First-principles data

Q: What does PBEsol give for the (001) surface of rutile-type ZrO2 (P42/mnm) (6.5 Å film)?
A: The specific surface energy is 1.51 J/m².
When ZrO2 (phase not stated) is measured, the mean surface energy is 0.6 J/m².

Task: estimate the PBEsol result for the (110) surface of zinc-blende GaSb (F-43m) (6.5 Å film).
Answer: specific surface energy 0.58 J/m²